Computed values

Crystal  Space group  System  Functional  Remark  Result
monoclinic MnCoNi3  Cm, monoclinic  -  PBEsol  -  V/N 10.7 Å^3/atom
orthorhombic MnFeCoSn  Pmmm, orthorhombic  -  RPA@PBEsol  doubtful: it includes the strain energy of another functional's geometry  ΔHf 0.00 eV/atom
orthorhombic CsLiCu2Br4  I222, orthorhombic  -  HSE06  -  calculated smallest direct gap 4.292 eV
trigonal Ta3MoSi2C2  P3m1, trigonal  using the Ta3MoGa2C2 cell parameters  r2SCAN  -  ⟨dNN⟩ 2.321 Å; average distance from the Si site to its 12 nearest neighbors 2.926 Å